Computed values

- HfPt7 (C2/m), neutral N interstitial, 32-atom cell, Pt-rich: HSE (remark: doubtful: it includes the strain energy of another functional's geometry) defect formation energy 3.31 eV
- YTaCo4B4 (P4/mmm), neutral B vacancy (5-fold site), 40-atom cell, from the pure elements: r2SCAN+rVV10 (remark: doubtful: it includes the strain energy of another functional's geometry) defect formation energy 3.34 eV
- ZrPd6Zn (P4/mmm), V_Pd^{×} center (site 2 of 2), 32-atom cell, μi = μi(pure element): optB86b-vdW (remark: doubtful: it includes the strain energy of another functional's geometry) defect formation energy 1.80 eV
- MgPb3S4 (C2/m), Mg_i^{×} center, 48-atom cell, μi = μi(pure element): r²SCAN (remark: doubtful) defect formation energy 0.91 eV
- Zr3GaC2 (P63/mmc), neutral Zr interstitial, 36-atom cell, from the pure elements: SevenNet-l3i5 (machine-learned potential) defect formation energy 0.75 eV
- CdZn4SSe4 (I-4m2), V_Zn^{×} center (next to 4 Se), 30-atom cell, μi = μi(pure element): PET-OMat-S (machine-learned potential) defect formation energy 3.06 eV
- Ti6Ga2C (P-62m), C_Ga^{×} center, 27-atom cell, μi = μi(pure element): SOGGA11 (remark: doubtful: it includes the strain energy of another functional's geometry) defect formation energy 0.51 eV
- antiperovskite Ca3TlN, Ca_Tl^{×} center, 40-atom cell, μi = μi(pure element): GGA-PBEsol (remark: doubtful) defect formation energy 1.55 eV
- Ca3Pt6PdB2 (C2/m), V_Pt^{×} center (12-fold site), 36-atom cell, μi = μi(pure element): r²SCAN defect formation energy 2.40 eV
- Ga2NAs (R3m), neutral Ga vacancy (4-fold site), 28-atom cell, from the pure elements: LDA (remark: doubtful: it includes the strain energy of another functional's geometry) defect formation energy 0.93 eV
- La4CoCl5 (C2/m), Cl_i^{×} center, 30-atom cell, μi = μi(pure element): optPBE-vdW (remark: doubtful: it includes the strain energy of another functional's geometry) defect formation energy -3.22 eV
- ScZr2Zn3 (P4/mmm), V_Zn^{×} center (next to 4 Sc and 4 Zr), 24-atom cell, μi = μi(pure element): GGA-PBEsol defect formation energy 1.84 eV
- CaNiRuGe2 (I-4m2), neutral N interstitial, 25-atom cell, from the pure elements: HSE (remark: doubtful: it includes the strain energy of another functional's geometry) defect formation energy 0.75 eV
- FeRhNi6 (P-6m2), neutral Fe-on-Ni antisite (site 2 of 2), 24-atom cell, from the pure elements: mBEEF (remark: doubtful: it includes the strain energy of another functional's geometry) defect formation energy -0.15 eV
- Cd6STe5 (P3m1), V_Cd^{×} center (site 1 of 6), 36-atom cell, μi = μi(pure element): r²SCAN defect formation energy 3.25 eV
- Ta2WMoC4 (P3m1), neutral C vacancy (next to 3 Mo and 3 Ta), 32-atom cell, from the pure elements: PET-MAD-S 1.6 (machine-learned potential) defect formation energy 1.65 eV